| compound | symmetry | case | theory | remark | result |
|---|---|---|---|---|---|
| Se$_2$SmTl | R-3m | (11-20) facet, 4.2 Å thick layer | HSE06 | - | maximum local spin moment 5.105 μB |
| CoIrLaO$_6$ | P312 | (11-20) facet, 7.6 Å thick layer | r²SCAN | doubtful: the run may have ended in a false, metastable or unconverged electronic or spin state | theoretical bandgap energy 0.00 eV |
| ordered Hg$_{0.4}$Zn$_{0.6}$Se$_{0.8}$Te$_{0.2}$ | R3m | neutral Zn-on-Te antisite defect (ZnTe), supercell of 40 atoms | r²SCAN | - | theoretical max. energy gap near E$_F$ 0.323 eV; theoretical ε(lowest unoccupied) − ε(highest occupied) 0.000 eV |
| CaPt$_4$Sn$_2$Y | P-6m2 | neutral Pt monovacancy (VPt) (next to 1 Ca, 4 Pt, 3 Sn and 3 Y), supercell of 32 atoms | LAK | - | density of states within about 0.4 eV of the Fermi energy 0.460 states/eV per atom |
| BaPtZn$_3$ | I4mm | (100) facet, 8.8 Å thick layer | r²SCAN | doubtful: the cells may differ in a second way, such as a distortion that only some of them made, so their differences needn't come from the stated change | E$_{vac}$ − E$_F$ 2.47 eV |
| SrCaIn2Al2TeSe7 | P1 | - | LDA | doubtful: it includes the strain energy of another functional's geometry | enthalpy of mixing ΔH$_{mix}$ from the P422 end members SrCaIn$_2$Al$_2$Te$_8$ and SrCaIn$_2$Al$_2$Se$_8$ 7.332 meV atom⁻¹ |
| FMnSe | P3m1 | two-dimensional structure, 1 ML | LDA+U | doubtful | E$_{vac}$ − E$_F$ 5.95 eV |
| Ag$_2$Hg$_2$Pd$_3$ | C2/c | - | r²SCAN | - | volume 17.2 Å^3/atom |
| La2Ni2Ga | Cmmm | neutral Ni-on-Ga antisite, 30-atom cell, from the pure elements | SOGGA | doubtful: it includes the strain energy of another functional's geometry | defect formation energy 1.45 eV |
| As$_4$Co$_2$Pd$_2$Ti$_3$ | Pm | Pd-site Ir (IrPd) (10-fold site), 1 of 6 replaced | r²SCAN+SOC | doubtful: it includes the strain energy of another functional's geometry | energy of substitution 0.51 eV |
| Ca$_5$MnSe$_6$ | C2/m | neutral Mn interstitial (Mn$_\text{i}$), supercell of 36 atoms | r²SCAN+rVV10 | doubtful: the moment doesn't fit the electron count, so bands are partly filled on this k-mesh | total spin magnetic moment of the cell 18.21 μB; maximum local spin moment 4.583 μB |
| Al$_3$Nb$_2$Zn | P6$_3$/mmc | - | PET-MAD-S 1.6 (machine-learned potential) | - | G$_{VRH}$ 98.94 GPa; Young's modulus E in the Hill approximation 240.4 GPa; single-crystal elastic constant C11 270.7 GPa; single-crystal elastic constant C12 60.38 GPa; single-crystal elastic constant C13 78.14 GPa; single-crystal elastic constant C33 291.8 GPa |
| AsP | - | neutral As monovacancy (VAs) in a sheet, supercell of 32 atoms | r²SCAN | - | thickness excluding van der Waals radii 1.365 Å; average outward displacement of the defect's nearest neighbors -0.032 Å; greatest distance moved by any host atom 0.093 Å |
| AsCuTe$_3$ | Cmc2$_1$ | (010) facet, 9.3 Å thick layer | r²SCAN | - | γ$_{surf}$ 0.12 J m⁻² |
| SrMgPd4Sn2 | R-3m | (11-20) surface, 11.3 Å film | HSE12s | doubtful | density of states within about 0.2 eV of the Fermi energy 0.380 states/eV per atom |
| Al$_5$Ni$_3$PtRu | P4mm | - | r²SCAN+rVV10 | - | density of states within about 0.4 eV of the Fermi energy 0.402 states/eV per atom |
| Ge$_2$SbSe$_3$ | P-1 | Ge-site In (InGe) (3-fold site), 1 of 12 replaced | HSEsol | - | density of states within about 0.4 eV of the Fermi energy 0.185 states/eV per atom |
| PtSeTe | P3m1 | - | HSE06+D3(BJ) | - | density of states within about 0.4 eV of the Fermi energy 0.269 states/eV per atom |
| Y6MnSn2 | P-62m | (10-10) surface, 7.0 Å film | HSE06 | - | E$_{vac}$ − E$_F$ 3.02 eV |
| Fe2TlS2 | I4/mmm | neutral H interstitial, 25-atom cell, from the pure elements | HSE06 | doubtful: it includes the strain energy of another functional's geometry | defect formation energy 0.97 eV |
| Cl$_2$ILi$_2$Tl | I-42m | - | LDA | - | enthalpy of mixing ΔH$_{mix}$ from the P-4m2 end members Li$_2$TlI$_3$ and Li$_2$TlCl$_3$ -0.757 meV atom⁻¹ |
| chalcopyrite zinc silicon arsenide | - | Zn-site Au (AuZn), 1 of 16 replaced | HSE06 | - | energy of substitution 1.68 eV |
| NV$_2$Zn | R-3m | - | PET-OMat-S (machine-learned potential) | - | frequency of the lowest Γ-point optical mode (negative values denote imaginary frequencies) 122.6 cm-1 |
| As$_3$La$_8$NP$_3$ | R-3m | P-site S (SP), 1 of 6 replaced | r²SCAN | - | energy of substitution -1.41 eV |